Within DFT (PBEsol), the FeHfSi(0 1 0) surface (space group Pnma, orthorhombic) (5.9 Å film) (remark: doubtful) is found to have an E_vac − EF of 4.5 eV.
the Mo2Ta2AsP3(0 1 0) surface (space group Cm, monoclinic) (5.0 Å film) was studied in DFT (PBEsol), where its E_vac − EF equals 4.6 eV.
Within AM05, a thin film exposing the (100) face of WP (about 9 Å thick) is found to have an E_vac − EF of 4.9 eV.
Within DFT (PBEsol), the FeLiP(1 0 0) surface (space group P4/nmm, tetragonal) (5.5 Å film) (remark: doubtful) is found to have an E_vac − EF of 4.3 eV.
Within r2SCAN meta-GGA, the (100) surface of Bi2Pd (space group I4/mmm) (5.0 Å film) is found to have an E_vac − EF of 4.0 eV.
When Zn (P63/mmc) is measured, the work function is 4.24 eV (average of many determinations). Within DFT (PBE), the hcp Zn(10-10) surface (9.1 Å film) is found to have an E_vac − EF of 4.3 eV.
Within RPBE, the CoB(0 0 1) surface (space group Pnma, orthorhombic) (3.9 Å film) is found to have an E_vac − EF of 4.9 eV.
the Ta2AsP(1 0 0) surface (space group Imm2, orthorhombic) (8.4 Å film) was studied in DFT (PBE), where its E_vac − EF equals 4.8 eV.
The (001) surface of VW2 (space group Fmmm) (19.5 Å film) was studied in DFT (PBEsol), where its E_vac − EF equals 4.9 eV.
Within DFT (PBE), the MnV2(0001) surface (space group P-3m1, trigonal) (5.2 Å film) (remark: doubtful) is found to have an E_vac − EF of 3.6 eV.
The (100) surface of WHfO4 (space group Pmn21) (9.1 Å film) was studied in DFT (PBE), where its E_vac − EF equals 2.9 eV.
Within r2SCAN meta-GGA, the ZrCaSi2(0 1 0) surface (space group Amm2, orthorhombic) (4.1 Å film) is found to have an E_vac − EF of 3.6 eV.